Calculated properties

Compound, Space group, Functional, Result
LaPtSb, P63mc, HSE06, computed band gap 0.00 eV
intermetallic LaCu2Ga3, P6/mmm, LDA, formation energy from the elements -0.46 eV per atom